formula & space group & system & theory & remark & result \\
\hline
ordered Mo$_{2}$Ga$_{0.5}$Al$_{0.5}$C & #187 & - & MACE-MPA-0 (machine-learned potential) & - & elastic stiffness c44 94.30 GPa; Voigt-Reuss-Hill Poisson ratio ν$_{VRH}$ 0.290; longitudinal acoustic velocity (polycrystalline average) 6.167 km/s; S-wave velocity of the polycrystalline material 3.353 km/s; Θ$_{D}$ (elastic) 470.5 K \\
TiVCSi & R3m & - & MACE-MPA-0 (machine-learned potential) & - & elastic stiffness c44 65.88 GPa; Voigt-Reuss-Hill Poisson ratio ν$_{VRH}$ 0.314; longitudinal acoustic velocity (polycrystalline average) 7.519 km/s; S-wave velocity of the polycrystalline material 3.918 km/s; Θ$_{D}$ (elastic) 563.9 K \\
1T-PtSe2 & P-3m1 & +1.5% shear strain between [1-100] and [0001] & rev-vdW-DF2 & without LO-TO splitting & ω$_{max}$(Γ) 220 cm^-1 \\
Li3As & P63/mmc & on the lattice of Li3Sb & DFT (PBE) & doubtful & static dielectric constant ε$_{0}$ 18.3 \\
ordered W$_{0.5}$Mo$_{0.5}$SSe & #6 & (001)-plane biaxial strain: -3% & GLLB-SC & - & reciprocal of the direction-averaged inverse hole effective mass 0.961 mₑ \\
W$_{6}$Ta & #12 & (001)-plane biaxial strain: -3.6% & r2SCAN meta-GGA & - & lattice constant a 9.716 angstrom; b lattice parameter 3.068 angstrom; c-axis length 7.343 angstrom; ρ 19.66 g/cm³; nearest-neighbor distance averaged over all atoms 2.677 angstrom; shortest W–X distance (X in the first shell) 2.667 angstrom \\
SnPb$_{3}$SeTe$_{3}$ & #123 & uniaxially strained by +0.5% along [110] & PET-OMAD-S (machine-learned potential) & - & strain energy 0.274 meV/atom; uniaxial stress (tension positive) 0.548 GPa \\
TiSn$_{2}$Ba$_{3}$O$_{9}$ & #123 & (100)-plane biaxial strain: +1.6% & r2SCAN meta-GGA & - & CBM effective mass 0.26 mₑ \\
Sc4AlN5 & C2/m & - & DFT (PBE) & doubtful: the gap is so narrow that the bands may be inverted & CBM effective mass 0.26 mₑ \\
MgPb3 & Pm-3m & on the lattice of MgIn3 & r2SCAN meta-GGA & doubtful & ⟨v$_{F}$⟩ 8.307 10⁵ m/s \\
ordered Sc$_{0.75}$Al$_{0.25}$N & #65 & uniaxially strained by +2% along [001] & CHGNet 0.3.0 (machine-learned potential) & - & softest optical mode frequency at q = 0 (negative if unstable) -129.9 cm^-1 \\
ordered WS$_{0.25}$Se$_{1.75}$ & #156 & uniaxially strained by +1.2% along [1$\bar{1}$00] & GFN1-xTB (tight binding) & - & strain energy 1.465 meV/atom; uniaxial stress (tension positive) 2.081 GPa \\
VWMo2S8 & P3m1 & - & PBE+D3(BJ) & - & electronic DOS in a window of about ±0.4 eV centered on the Fermi energy 0.157 states/eV per atom; spin polarisation of the electronic states near the Fermi level -22.19 %; largest on-site spin moment 0.727 Bohr magnetons \\
Al$_{6}$Cu$_{2}$Ru & #65 & - & PET-MAD-S 1.6 (machine-learned potential) & - & heat of formation -0.25 eV per atom \\
ordered MgS$_{0.5}$Te$_{0.5}$ & #156 & - & DFT (PBEsol) & - & shear modulus (VRH average) 13.30 GPa; E$_{VRH}$ 36.26 GPa; elastic stiffness c11 64.41 GPa; elastic stiffness c12 35.73 GPa; elastic stiffness c13 32.05 GPa \\
ordered InP$_{0.5}$As$_{0.5}$ & #122 & (100)-plane biaxial strain: +1.6% & GFN1-xTB (tight binding) & - & strain energy 2.581 meV/atom; mean in-plane stress (negative in compression) 0.947 GPa \\